First-principles data

[r²SCAN+U] BaAg2NpBr8 (space group P-1): sizes of spin moments (with spin-orbit coupling, Np) = 2.85 μB, net spin moment (with spin-orbit coupling) = 2.88 μB per formula unit
[r²SCAN+rVV10] EuLuCuTe3 (space group Cmcm): sizes of spin moments (with spin-orbit coupling, Eu) = 6.89 μB, net spin moment (with spin-orbit coupling) = 6.98 μB per formula unit
[r²SCAN+U+rVV10] NaTlWCl6 (space group P-31c): sizes of spin moments (with spin-orbit coupling, W) = 1.22 μB
[r2SCAN meta-GGA] Pd3Pt4 (space group Immm): sizes of spin moments (with spin-orbit coupling, Pd) = 0.00 μB, sizes of spin moments (with spin-orbit coupling, Pt) = 0.00 μB, net spin moment (with spin-orbit coupling) = 0.00 μB per formula unit
[r2SCAN meta-GGA] MnAu6In (space group P4/mmm): sizes of spin moments (with spin-orbit coupling, Mn) = 4.38 μB
[r²SCAN+rVV10] UI3Cl (space group C2/m): sizes of spin moments (with spin-orbit coupling, U) = 1.77 μB, net spin moment (with spin-orbit coupling) = 1.92 μB per formula unit
[r2SCAN meta-GGA] MoPd3Pt12 (space group P4/mmm): sizes of spin moments (with spin-orbit coupling, Mo) = 0.00 μB, net spin moment (with spin-orbit coupling) = 0.00 μB per formula unit
[r2SCAN meta-GGA] K3ZrIr2O9 (space group P63/mmc): sizes of spin moments (with spin-orbit coupling, Ir) = 0.68 μB